crystal  space group  case  experiment  functional  result
Ag2PdBr4  P21/c  -  -  r2SCAN+rVV10  volume per atom 24.6 Å^3/atom
O4SiTh  No. 88  -  O4SiTh (tetragonal, I41/amd): density 6.7 g/cm³ (298 K)  r2SCAN meta-GGA  volumetric mass density 7.45 g/cm^3; energy above the lowest-energy combination of other phases 44 meV per atom; crystal binding energy relative to isolated atoms 7.24 eV atom⁻¹
AgI5Li4  No. 160  -  -  r2SCAN+rVV10  volume per atom 29.3 Å^3/atom
CuNiO2  No. 11  -  -  r2SCAN meta-GGA  magnetization M 0.00 Bohr magnetons per atom
GeO6PdTe  No. 5  -  -  r2SCAN meta-GGA  formation energy per atom -1.07 eV atom⁻¹
Gd2ScSi2  No. 127  -  -  r2SCAN meta-GGA  formation energy per atom -0.79 eV atom⁻¹
CeF2O  No. 194  -  -  r2SCAN+rVV10  formation energy per atom -3.93 eV atom⁻¹
AgO3V  No. 148  -  -  r2SCAN meta-GGA  magnetization M 0.00 Bohr magnetons per atom
MnRh2H  Pnma  -  -  r2SCAN meta-GGA  formation energy per atom -0.24 eV atom⁻¹
Mn4CuBi4  P-3m1  -  -  r2SCAN+rVV10  theoretical band gap 0.00 eV
HInPt2Sr2  No. 9  no spin  -  r2SCAN meta-GGA  volumetric mass density 8.49 g/cm^3; crystal binding energy relative to isolated atoms 4.08 eV atom⁻¹; DOS(E_F) 0.35 per eV per atom
ordered RbMg0.5Hg0.5F3  No. 225  -  -  r2SCAN meta-GGA  ε_elec from r2SCAN 2.33